YAu2Zn3 (P6/mmm), (0001) surface; r²SCAN; specific surface energy: 1.30 J/m2
Rb2Te3 (Pnma), (001) surface; r²SCAN+rVV10; specific surface energy: 0.26 J/m2
Cu2BeSiTe4 (I-4), (101) surface; r²SCAN+rVV10; specific surface energy: 0.58 J/m2
C15 Laves phase BaRh2, (331) surface; r²SCAN; specific surface energy: 0.87 J/m2
ScHf4C5 (R-3m), (10-17) surface; r²SCAN; specific surface energy: 2.20 J/m2
MgSnAsP (I2_12_12_1), (102) surface; r²SCAN; specific surface energy: 0.74 J/m2
ordered Mg0.25Hg0.75Te (P-43m), (110) surface; r²SCAN; specific surface energy: 0.20 J/m2
Nb3Cu (P4/nmm), (110) surface; r²SCAN; specific surface energy: 2.16 J/m2
NaAs (P2_1/c), (101) surface; r²SCAN+rVV10; specific surface energy: 0.39 J/m2
Tl2ZnSnTe4 (I-42m), (321) surface; r²SCAN+rVV10; specific surface energy: 0.39 J/m2
CsScW2O8 (P-3m1), (0001) surface; r²SCAN+rVV10 (remark: may be polar); specific surface energy: 0.83 J/m2
Sc3CrO6 (R-3), (11-23) surface; r²SCAN (remark: may be polar); specific surface energy: 1.60 J/m2
TmCuTe2 (P3m1), (10-13) surface; r²SCAN; specific surface energy: 0.33 J/m2
Ni2Ga (P6_3/mmc), (10-11) surface, spin-unpolarized; r²SCAN; specific surface energy: 1.98 J/m2
NbRuB (Pmma), (211) surface; r²SCAN; specific surface energy: 3.00 J/m2
ordered Mg0.75Hg0.25Te (P-43m), (110) surface; r²SCAN+rVV10; specific surface energy: 0.41 J/m2